First-principles data

gas-phase protolysis Ir(EtCp)(chd) + CH3OH → Ir(CH3O)(chd) + EtCpH, EtCpH: 1-ethylcyclopentadiene, chd: 1,3-cyclohexadiene | ωB97M-V//ωB97X-D3(BJ) | Eckart tunnelling factor κ at 100 °C for the highest TS: 1 | Eckart tunnelling factor κ at 200 °C for the highest TS: 1 | Eckart tunnelling factor κ at 300 °C for the highest TS: 1 | Eckart tunnelling factor κ at 400 °C for the highest TS: 1
amorphous In-Ga-Zn oxide (In:Ga:Zn = 1:3:2), Zn atom (bonded to 5 O at 1.94 to 2.41 Å), defect-free, quenched sample 5 | LAK on r²SCAN geometries (remark: such values missed their lab check; a learned potential made the glass) | ⁶⁷Zn quadrupole coupling C_Q (eQV_zz/h): 20.4 MHz